Calculated properties

Calculations on ZnCuAgGeTe4 (space group #82) (300 K) with r²SCAN+rVV10 yield a phonon frequency at which cumulative κ_lat reaches 50% of the total of 27 cm-1 and a phonon frequency at which cumulative κ_lat reaches 90% of the total of 76 cm-1.

With r2SCAN, we obtain for langasite-type TaAl3Ca3Si2O14 an upper limit of the phonon spectrum of 1055 cm-1, a highest longitudinal-optic mode frequency at the Brillouin zone centre of 1054 cm-1, an average phonon frequency of 443 cm-1, a Debye temperature from the mean phonon frequency of 850 K, a width of the largest phonon bandgap of 26 cm-1 and a zero-point vibrational energy (ZPVE) of 82.4 meV per atom.

With r²SCAN+SOC, we obtain for negative charge carriers (e⁻) in AgTaO7Se2 (space group #63) a thermoelectric power at 600 K and a carrier density of 1e+18 cm⁻³ of -714 uV/K, a thermoelectric power at 600 K and a carrier density of 1e+19 cm⁻³ of -516 uV/K, a thermoelectric power at 600 K and a carrier density of 1e+20 cm⁻³ of -318 uV/K and a thermoelectric power at 600 K and a carrier density of 1e+21 cm⁻³ of -132 uV/K.

With r2SCAN, we obtain for Rh3Fe2CuS8 (space group #160) (300 K) a lattice thermal conductivity of 9.7 W/(m K), a lattice thermal conductivity without isotope scattering of 9.7 W/(m K), a phonon thermal conductivity κ_ph in grains of size 100 nm of 4.3 W/(m K), a lattice contribution to the thermal diffusivity of 4.5 mm²/s, a constant-volume heat capacity of 2.15 MJ/(m³ K) and a specific-heat-weighted anharmonic phonon linewidth in percent of frequency of 0.96.

Calculations on Ga6PdLa (space group #123) with r2SCAN yield a ħω_p of 4.7 eV, a Fermi-surface rms of the electron group velocity of 0.75 ×10⁶ m/s, a DOS at E_F summed over both spin channels of 0.29 per eV per atom, a dimensionless electron–phonon coupling (EPC) strength λ of 0.47, an electron–phonon transport coupling constant λ_tr of 0.45 and a median phonon energy weighted by α_tr²F(ω)/ω of 11 meV.

Calculations on TlBS3 (space group #14) with r2SCAN yield an energy above the convex hull of 8 meV per atom, a cohesive energy (E_coh) of 3.88 eV per atom, a volumetric mass density of 4.68 g/cm3 and a heat of formation with spin-orbit effects included of -0.421 eV per atom.

With r2SCAN, we obtain for TiGeSi (space group #15) (600 K) a phonon frequency at which cumulative κ_lat reaches 50% of the total of 88 cm-1 and a phonon frequency at which cumulative κ_lat reaches 90% of the total of 242 cm-1.

With r2SCAN, we obtain for double perovskite NbHoSr2O6 (remark: without LO-TO splitting) an ω_max(Γ) of 788 cm-1.